Q: What does r²SCAN+rVV10//rev-vdW-DF2 give for the reaction CH3O* → HCHO* + H* on Al-terminated D023-ZrAl3(110) (remark: not checked against measurements)?
A: The ΔE of reaction with adsorbates at infinite separation is 0.98 eV.

Q: What does optB88-vdW//rev-vdW-DF2 give for Al(CH3CH(CH2)CH3)* → Al* + CH3CH(CH2)CH3* on Al-terminated Ni2Al3(10-11) (remark: the same calculation in rev-vdW-DF2 missed its lab check)?
A: The E_a from the adsorbed reactant is 0.92 eV.

Q: What does ωB97M-V//ωB97X-D3(BJ) give for the gas-phase dissociation MgCpCl⁻ → MgCp + Cl⁻ (remark: not checked against measurements)?
A: The D(0 K) is 1.60 eV.

Q: What does ωB97M-V//ωB97X-D3(BJ) give for the gas-phase formation of Al(CH3O)3 and CH4 from Al(CH3O)2(CH3) and CH3OH by protonolysis (remark: this method missed its lab check on activation energies)?
A: The Δ‡H at 298 K (singlet PES, referenced to separated reactants) is -9.2 kJ/mol.

Q: What does r²SCAN on r²SCAN+rVV10 geometries give for a Cl atom (bonded to Hf, and to Zn of the surface) of intact adsorbed HfCl4 on ZnO(10-10) (wurtzite), fluorinated, 11.9 F per square nanometre (areal coverage of 0.75 per square nanometer) (remark: the surface is metastable, as it has a lower form; at best metastable, as a reacted form is lower; a bond of the surface opens)?
A: The net Bader charge of the chlorine atom in the ground state is -0.60 e, the Bader atomic charge q(Cl) in the core-hole final state, hole charge counted is 0.06 e and the adsorbate's uptake of Bader electrons in response to core ionisation (overstates the charge transfer) is 0.21.

Task: estimate the r²SCAN+rVV10 on rescaled rev-vdW-DF2 geometries result for subsurface nitrogen occupying an interstitial position in Mo(100) (1.3 nitrogen atoms per nm², in the most stable of the sites lying up to 2.15 Å under the surface) (remark: the same calculation in rev-vdW-DF2 missed its lab check on pure metals; run without spin, though it may be magnetic; reference state: run without spin, though it may be magnetic).
Answer: energy with respect to surface-adsorbed N 2.11 eV

Q: What does RPBE give for C on S's site next to C on S's site in 2H-MoS2 [P63/mmc] (2H polytype, at the measured lattice, charge -1, D3h symmetry, local vibrational mode: the 2nd highest of 5, shared by the defect's C and C, 2-fold degenerate)?
A: The harmonic wavenumber is 684 cm^-1.

Task: estimate the harmonic transition-state theory on optB88-vdW//rev-vdW-DF2 result for the reaction Rh(cod)(Cp)* → Rh(Cp)* + cod* on Rh(111) precovered with 10.2 H per nm² (1.57 nm² cell, cod: 1,5-cyclooctadiene) (remark: the same calculation in rev-vdW-DF2 missed its lab check on clean surfaces' barriers; DFT didn't follow the whole path; may be too fast, as any rise to the separated fragments isn't counted).
Answer: log10 of the rate constant of the forward reaction in s⁻¹ at 200 °C -1.0, log10 of the rate constant of the forward reaction in s⁻¹ at 300 °C 1.6 and log10 of the rate constant of the forward reaction in s⁻¹ at 400 °C 3.4

Task: estimate the LAK on r²SCAN+rVV10 geometries result for γ-InSe (R3m) doped with P on 3.12% of the Se sites (5.3×10²⁰ cm⁻³) (bulk layered host, neutral dopants in periodic supercell geometry at the site neighboring 3 In (bottom half of the layer in z), lattice held at undoped r2SCAN+rVV10 values, site sym. 3m, w/o SOC) (remark: not checked against measurements; another form is close in energy, and other methods may prefer it).
Answer: zone-folding-corrected Fermi velocity ratio v_F(doped)/v_F(undoped band) 0.98, Fermi-surface spectral weight of the unfolded band 71 %, P contribution to the band at the Fermi level 15 % and projection of the pristine host band onto the atom the dopant replaces, at the Fermi surface 2.2 %

Task: estimate the HSE06 result for an H interstitial near the Al2O3/Al0.25Ga0.75N(0001) interface (0.9 Å into the Al0.25Ga0.75N from interface 2, the N face, (000-1), of Al0.25Ga0.75N against Al2O3, bonded to 1 N at charge +1, bonded to 2 Al at charge -1, Fermi level at the VBM of Al0.25Ga0.75N, against H2 molecules) (remark: one site in one model; its depth differs with its charge; not checked against measurements).
Answer: ΔH_f (q = -1) 4.41 eV

Task: estimate the PBEsol result for the band of the umbrella of CH3 bonded to C (one mode per cell) at the reacting site after the step O-MoCl4* + BEt3 → O-MoEtCl3* + BEt2Cl (earlier: MoCl5 binds at O-H and loses Cl as HCl) on α-cristobalite SiO2(101) slab bearing 4.9 single silanols (≡Si-OH) per square nanometer of surface (simulation cell of 1.6 nm²) (remark: not checked against measurements; the product may have lower forms).
Answer: integrated IR absorption intensity per cell, polarised along the surface normal 11 km/mol

Q: What does HSE06 give for Ir on Al's site in α-Al2O3 [R-3c] (charge -1, spin 1/2, about C1 symmetry, nucleus: O with 3 Al at 1.83 to 2.00 Å and 1 Ir at 2.08 Å, 2.08 Å from the atom with the most spin)?
A: The l = 1 component of the spin population in the atom's PAW sphere is 0.004 electrons.

Q: What does r²SCAN+rVV10 give for a surface Ge atom (bonded to 2 Ge and Si, and to O and Ru of the adsorbate; 2.7 Å below the adsorbate-free surface's top heavy atom) beside reacted RuO4 (split into ORu (on Ge and Si), 2 × O (on Ge and Si) and O (on Si)) on bare Si0.5Ge0.5(100) in the p(2×2) buckled-dimer reconstruction (areal coverage of 0.82 per square nanometer) (remark: one random arrangement of the alloy; other products may be lower)?
A: The min. Ge-Ge bond distance is 2.48 Å, the max. Ge-Ge bond distance is 2.66 Å, the Ge–Si bond length is 2.66 Å, the length of the Ge-O bond to the adsorbed species is 1.85 Å and the length of the Ge-Ru bond to the adsorbed species is 2.51 Å.

Q: What does PBEsol at r²SCAN's lattice give for substitutional silicon on the yttrium site paired with substitutional nitrogen on the oxygen site in bixbyite yttrium oxide (charge state -2, C1 symmetry)?
A: The silicon–nitrogen bond distance in the defect center is 1.728 Å.

Q: What does r²SCAN-D4/SMD//B3LYP-D4 give for the aqueous cleavage of the Si-O bond of the silicon oxynitride cluster model Si(NH2)2(OH)-OSiH3 by two HF (3 more waters included explicitly, 1 mol dm⁻³ etchant with its components already associated, proceeds associatively) (remark: this method missed its lab check)?
A: The Gibbs free energy change for forming the third intermediate (adduct) from the isolated reactants at 25 °C is -84.7 kJ/mol, the ΔG(TS4) vs. separated reactants (H transfer, 25 °C) is -56.7 kJ/mol, the ΔG_IM4 relative to the sum of the isolated reactants (adduct, T = 25 °C) is -66.6 kJ/mol, the ΔG of TS5 (Si–O cleavage) vs. separated reactants at 25 °C is -51.8 kJ/mol and the free energy of the product complex with respect to the isolated reactants at 25 °C is -107.7 kJ/mol.

Q: What does harmonic transition-state theory on RPBE//rev-vdW-DF2 give for the reaction CoCl2* → CoCl* + Cl* on Al/Co-terminated CoAl(110) precovered with 6.6 H per nm² (0.91 nm² cell) (remark: the saddle is mainly another motion than the bond's breaking)?
A: The log10 of the rate constant of the forward reaction in s⁻¹ at 200 °C is 13.0, the log10 of the rate constant of the forward reaction in s⁻¹ at 300 °C is 13.1, the log10 of the rate constant of the forward reaction in s⁻¹ at 400 °C is 13.1, the log10 of the reverse reaction rate per site in s⁻¹ at unit coverages and 300 °C is 7.3 and the log10(reaction probability per collision from the gas) at 300 °C, site blocking by the layer ignored is 0.0.

Q: What does r²SCAN+rVV10 give for the reaction In-O + NH3 → In-NH2 + H-O of one molecule with one In-O bond in glassy In2O3 (attack at the In of one InO6 unit, on a typical 2.16 Å bond whose leaving O is shared by 4 In at 100°, 110° and 127° to it) (remark: not checked against measurements; a learned potential made the glass; other bonds change too; the search is unsure in glasses with a metal)?
A: The initial-state energy (molecule next to the bond) referenced to the free gas and the bare glass is 2.10 eV.

Q: What does HSE06 give for substitutional manganese on the gallium site paired with substitutional indium on the gallium site in wurtzite gallium nitride (charge +2, spin 1, about C1 symmetry, nucleus: Ga with 4 N at 1.92 to 2.03 Å, 3.19 Å from the atom with the most spin)?
A: The ⁶⁹Ga quadrupolar coupling constant C_Q is 27.9 MHz, the electric field gradient asymmetry parameter is 0.10, the atomic spin population (Voronoi partitioning) is 0.008 electrons, the integrated s spin density inside the atomic PAW sphere is 0.003 electrons, the l = 1 component of the spin population in the atom's PAW sphere is 0.006 electrons and the d-projected spin magnetization within the atom's PAW sphere is -0.001 electrons.

Task: estimate the rev-vdW-DF2 result for Hf(CH3O)(CH3) on Hf/N-terminated HfN(100).
Answer: d_min(Hf–N), adsorbate Hf to surface N 2.05 Å, shortest Hf_ads–Hf_surf distance 3.09 Å, d_min(C–Hf), adsorbate C to surface Hf 2.53 Å, d_min(O–Hf), adsorbate O to surface Hf 2.25 Å, Hf–C bond distance in the adsorbate 2.25 Å and Hf–O bond distance in the adsorbate 2.07 Å

Task: estimate the transition-state theory on HSE06-D3(BJ)//r²SCAN+rVV10 result for the ligand transfer F* + HI → I* + HF, which hands I to a top La atom (originally bonded to 9 F) on LaF3(0001) (1.33 nm² cell) (remark: r2SCAN+rVV10 missed its lab check on barriers; a higher saddle may lie on the way; a lower path may exist; other bonds change too; the products lie above the transition state; the saddle may be that of another motion).
Answer: log10 k_ads→TS (s⁻¹) at 150 °C, adsorbed state as reactant 11.6, log10 k_ads→TS (s⁻¹) at 250 °C, adsorbed state as reactant 11.7 and log10 k_ads→TS (s⁻¹) at 350 °C, adsorbed state as reactant 11.8

Task: estimate the r2SCAN result for substitutional tin on the silicon site in cubic nickel disilicide (NiSi2) [Fm-3m] (rich limits from the elemental reference phases or the onset of spontaneous vacancy formation, neglecting secondary compound phases) (remark: not checked against measurements).
Answer: defect formation energy of dissolved Sn, Ni-rich chemical potentials, bulk Sn reference 1.14 eV and defect formation energy of dissolved Sn, Si-rich chemical potentials, bulk Sn reference 1.30 eV

Task: estimate the r²SCAN+rVV10 result for the band of the bend of OH bonded to three Mg (the highest in wavenumber of 4 such; one mode per cell) at the reacting site after the step O-H* + Hf(NMe2)4 → O-Hf(NMe2)3* + HNMe2 on (111) surface of MgO, hydroxylated with 13.1 bridging OH per nm² (simulation cell of 0.9 nm²) (remark: not checked against measurements; the product may have lower forms).
Answer: integrated IR absorption intensity per cell, polarised along the surface normal 12 km/mol

Q: What does r2SCAN give for Si at the Cu(001)/TiN(001) coincidence interface (1 solute per 0.83 nm², 13:9 surface unit cell match, twist angle 33.7°, TiN strain 1.5% and 1.5%) (remark: this method missed its lab check; an idealized interface, with no sites tried inside the TiN)?
A: The change in ideal work of separation per segregant atom, Rice-Wang thermodynamic model, segregant on the TiN fracture surface (negative if embrittling) is 1.27 eV and the segregation-induced change in W_sep per unit area (solute staying on the TiN fracture surface) is 0.24 J/m2.

Task: estimate the r²SCAN+rVV10 result for a shorted capacitor of tetragonal (P4mm) PbZr0.5Ti0.5O3 (001) between Pt(001) electrodes (16 cation planes thick, ending in (Zr,Ti)O2 below and PbO above, ordered alloy, fcc Pt strained to fit the film, abrupt single-domain model, polarized toward the top interface, at the interface that the polarization points toward) (remark: not checked against measurements).
Answer: number of contacts per unit area between film Pb and electrode Pt atoms 6.3 per nm², shortest distance from a film lead atom to an electrode platinum atom 2.66 Å and average contact length d_avg from lead in the film to platinum in the electrode 2.66 Å